Relaxed structures from a DFT study of Nb on W's site next to P on Se's site in WSe2 (P63/mmc); 2H polytype, at the measured lattice

They can include metastable forms, forms that only their symmetry keeps from distorting, and reference structures, such as a clean host or a free molecule. Many lattices were held, and may come from another functional. Learned potentials proposed many of the starting structures, and made any amorphous part.

A supercell with the defect (1 Nb, 1 P, 47 Se and 23 W atoms), relaxed in r2SCAN:
72
Lattice="-9.846 5.6846 0 -9.846 -5.6846 0 3.282 0 12.96" pbc="T T T"
Se -8.197 -4.742 1.586
Se -13.121 -1.901 1.587
Se -9.837 -1.904 1.585
Se -6.557 -1.903 1.587
Se -3.273 -1.9 1.585
Se -14.761 0.942 1.587
Se -11.478 0.942 1.585
Se -8.197 0.942 1.585
Se -4.915 0.943 1.586
Se -1.631 0.942 1.588
Se -9.836 3.783 1.582
Se -6.555 3.783 1.584
W -9.834 -3.798 3.258
W -6.558 -3.799 3.257
W -14.762 -0.954 3.255
W -11.477 -0.954 3.253
W -8.196 -0.953 3.254
W -4.914 -0.954 3.252
W -1.627 -0.955 3.254
W -13.119 1.89 3.253
W -9.835 1.893 3.254
W -6.555 1.89 3.255
W -3.272 1.888 3.256
W -8.194 4.731 3.251
Se -8.199 -4.756 4.926
Se -13.122 -1.901 4.917
Se -9.84 -1.902 4.917
Se -6.557 -1.902 4.916
Se -3.275 -1.902 4.916
Se -14.762 0.94 4.918
Se -11.479 0.941 4.915
Se -8.199 0.941 4.917
Se -4.918 0.94 4.917
Se -1.633 0.938 4.919
Se -9.831 3.788 4.924
Se -6.562 3.785 4.923
Se -9.867 -3.779 8.032
Se -6.565 -3.806 8.038
Se -8.203 -0.973 8.024
Se -4.919 -0.96 8.031
Se -14.731 -0.908 8.021
Se -11.47 -0.928 8.028
Se -1.654 -0.924 8.03
Se -13.105 1.916 8.025
Se -9.828 1.915 8.04
Se -6.574 1.857 8.021
Se -3.305 1.918 8.029
P -8.251 4.765 8.22
W -8.24 -4.745 9.689
W -13.113 -1.87 9.689
W -9.852 -1.89 9.695
W -6.563 -1.907 9.693
W -3.28 -1.889 9.697
W -8.21 0.913 9.685
W -4.936 0.933 9.687
W -14.747 0.972 9.69
W -11.477 0.962 9.695
W -1.677 0.972 9.69
W -9.861 3.83 9.693
Nb -6.574 3.803 9.675
Se -9.831 1.901 11.348
Se -9.876 -3.777 11.36
Se -6.56 -3.796 11.35
Se -8.203 -0.964 11.361
Se -4.924 -0.952 11.357
Se -14.734 -0.91 11.367
Se -11.477 -0.932 11.359
Se -1.662 -0.918 11.364
Se -13.11 1.911 11.363
Se -6.576 1.854 11.364
Se -3.305 1.915 11.355
Se -8.244 4.763 11.408

A supercell with the defect (1 Nb, 1 P, 47 Se and 23 W atoms), relaxed in HSE06:
72
Lattice="-9.846 5.6846 0 -9.846 -5.6846 0 3.282 0 12.96" pbc="T T T"
Se -8.195 -4.741 1.6
Se -13.118 -1.902 1.602
Se -9.835 -1.903 1.601
Se -6.554 -1.903 1.602
Se -3.271 -1.9 1.6
Se -14.759 0.942 1.602
Se -11.475 0.942 1.6
Se -8.195 0.942 1.6
Se -4.913 0.943 1.601
Se -1.629 0.942 1.603
Se -9.835 3.784 1.597
Se -6.552 3.784 1.598
W -9.833 -3.797 3.26
W -6.555 -3.798 3.259
W -14.76 -0.953 3.257
W -11.476 -0.953 3.255
W -8.194 -0.952 3.256
W -4.912 -0.953 3.255
W -1.626 -0.954 3.256
W -13.117 1.89 3.255
W -9.834 1.893 3.257
W -6.553 1.891 3.257
W -3.27 1.888 3.259
W -8.193 4.731 3.252
Se -8.196 -4.755 4.915
Se -13.12 -1.9 4.908
Se -9.838 -1.901 4.907
Se -6.555 -1.902 4.907
Se -3.273 -1.901 4.906
Se -14.76 0.941 4.908
Se -11.477 0.941 4.906
Se -8.196 0.942 4.908
Se -4.916 0.941 4.908
Se -1.631 0.939 4.91
Se -9.829 3.789 4.912
Se -6.559 3.786 4.913
Se -9.873 -3.778 8.041
Se -6.566 -3.806 8.047
Se -8.205 -0.977 8.034
Se -4.922 -0.961 8.04
Se -14.728 -0.906 8.03
Se -11.471 -0.929 8.038
Se -1.661 -0.924 8.04
Se -13.105 1.916 8.035
Se -9.83 1.913 8.049
Se -6.576 1.851 8.031
Se -3.308 1.918 8.038
P -8.252 4.763 8.24
W -8.243 -4.743 9.688
W -13.114 -1.87 9.687
W -9.855 -1.891 9.693
W -6.565 -1.909 9.69
W -3.283 -1.889 9.695
W -8.212 0.91 9.681
W -4.937 0.933 9.685
W -14.748 0.973 9.687
W -11.478 0.962 9.692
W -1.681 0.972 9.687
W -9.867 3.83 9.692
Nb -6.57 3.801 9.671
Se -9.881 -3.779 11.346
Se -6.561 -3.797 11.335
Se -8.205 -0.965 11.346
Se -4.927 -0.953 11.342
Se -11.478 -0.932 11.344
Se -13.111 1.912 11.348
Se -9.833 1.9 11.332
Se -6.578 1.852 11.348
Se -3.309 1.916 11.341
Se -14.733 -0.91 11.352
Se -1.665 -0.916 11.35
Se -8.245 4.762 11.391

A supercell with the defect (1 Nb, 1 P, 47 Se and 23 W atoms), relaxed in PBEsol:
72
Lattice="-9.846 5.6846 0 -9.846 -5.6846 0 3.282 0 12.96" pbc="T T T"
Se -8.194 -4.74 1.59
Se -13.117 -1.9 1.593
Se -9.833 -1.902 1.592
Se -6.553 -1.901 1.593
Se -3.269 -1.898 1.591
Se -14.757 0.944 1.592
Se -11.474 0.943 1.591
Se -8.193 0.944 1.591
Se -4.91 0.945 1.592
Se -1.627 0.943 1.595
Se -9.833 3.785 1.587
Se -6.551 3.784 1.589
W -9.83 -3.796 3.269
W -6.554 -3.797 3.267
W -14.758 -0.952 3.265
W -11.473 -0.952 3.263
W -8.192 -0.951 3.264
W -4.909 -0.951 3.263
W -1.623 -0.954 3.265
W -13.114 1.892 3.263
W -9.831 1.895 3.264
W -6.551 1.893 3.265
W -3.268 1.89 3.268
W -8.19 4.733 3.258
Se -8.195 -4.756 4.939
Se -13.119 -1.898 4.931
Se -9.836 -1.9 4.931
Se -6.553 -1.901 4.93
Se -3.272 -1.9 4.93
Se -14.759 0.942 4.931
Se -11.475 0.942 4.929
Se -8.195 0.944 4.931
Se -4.915 0.943 4.931
Se -1.629 0.939 4.932
Se -9.825 3.791 4.937
Se -6.559 3.788 4.935
Se -9.871 -3.78 8.016
Se -6.57 -3.806 8.025
Se -8.207 -0.973 8.013
Se -4.923 -0.962 8.017
Se -14.738 -0.91 8.007
Se -11.474 -0.929 8.015
Se -1.657 -0.928 8.017
Se -13.11 1.912 8.014
Se -9.833 1.912 8.027
Se -6.577 1.857 8.007
Se -3.309 1.916 8.015
P -8.252 4.761 8.208
W -8.244 -4.743 9.678
W -13.119 -1.871 9.678
W -9.857 -1.893 9.685
W -6.567 -1.907 9.683
W -3.284 -1.89 9.687
W -8.212 0.915 9.676
W -4.94 0.932 9.676
W -14.753 0.967 9.681
W -11.481 0.96 9.686
W -1.679 0.969 9.677
W -9.866 3.824 9.684
Nb -6.574 3.798 9.666
Se -6.565 -3.797 11.344
Se -9.835 1.899 11.344
Se -3.308 1.913 11.347
Se -9.88 -3.781 11.355
Se -8.207 -0.963 11.354
Se -4.928 -0.953 11.351
Se -14.738 -0.914 11.361
Se -11.481 -0.935 11.353
Se -1.664 -0.919 11.358
Se -13.116 1.909 11.357
Se -6.578 1.855 11.36
Se -8.244 4.76 11.396

A supercell with the defect (1 Nb, 1 P, 47 Se and 23 W atoms), relaxed in RPBE:
72
Lattice="-9.846 5.6846 0 -9.846 -5.6846 0 3.282 0 12.96" pbc="T T T"
Se -8.195 -4.737 1.562
Se -13.118 -1.897 1.565
Se -9.835 -1.899 1.563
Se -6.554 -1.899 1.564
Se -3.27 -1.895 1.563
Se -14.758 0.946 1.564
Se -11.475 0.946 1.563
Se -8.195 0.947 1.563
Se -4.912 0.947 1.564
Se -1.629 0.946 1.566
Se -9.834 3.788 1.56
Se -6.552 3.787 1.561
W -9.831 -3.794 3.26
W -6.555 -3.795 3.258
W -1.624 -0.952 3.257
W -14.76 -0.95 3.257
W -11.474 -0.95 3.254
W -8.193 -0.948 3.255
W -4.911 -0.949 3.254
W -13.116 1.894 3.254
W -9.833 1.898 3.257
W -6.552 1.896 3.258
W -3.269 1.892 3.259
W -8.191 4.735 3.252
Se -13.12 -1.896 4.943
Se -9.837 -1.897 4.942
Se -6.555 -1.899 4.941
Se -3.273 -1.897 4.942
Se -14.76 0.945 4.943
Se -11.477 0.944 4.941
Se -8.196 0.946 4.944
Se -4.916 0.945 4.943
Se -1.631 0.942 4.944
Se -8.196 -4.753 4.952
Se -9.825 3.794 4.951
Se -6.561 3.791 4.951
Se -9.869 -3.785 8.004
Se -6.569 -3.81 8.012
Se -8.206 -0.976 8
Se -4.921 -0.964 8.004
Se -14.738 -0.914 7.993
Se -11.472 -0.932 8.002
Se -1.655 -0.931 8.005
Se -13.109 1.91 8.002
Se -9.831 1.913 8.014
Se -6.576 1.857 7.994
Se -3.306 1.912 8.003
P -8.25 4.757 8.197
W -8.243 -4.748 9.686
W -13.117 -1.874 9.686
W -9.856 -1.896 9.693
W -6.565 -1.909 9.691
W -3.283 -1.894 9.696
W -8.212 0.913 9.683
W -4.939 0.929 9.684
W -14.753 0.964 9.689
W -11.48 0.958 9.694
W -1.678 0.966 9.687
W -9.864 3.824 9.692
Nb -6.571 3.797 9.671
Se -9.878 -3.783 11.384
Se -6.564 -3.8 11.372
Se -8.205 -0.966 11.382
Se -4.926 -0.955 11.381
Se -14.739 -0.919 11.389
Se -11.481 -0.937 11.381
Se -1.663 -0.923 11.388
Se -13.116 1.905 11.386
Se -9.834 1.897 11.373
Se -6.577 1.855 11.385
Se -3.307 1.91 11.376
Se -8.24 4.757 11.424
